{"compound": "S₃Sb₃Se", "space_group": "P1̄", "method": "r²SCAN+rVV10", "incompressibility [GPa]": 17}
{"compound": "Co₂Sn₂Th", "space_group": "P4/nmm", "method": "r²SCAN", "incompressibility [GPa]": 104}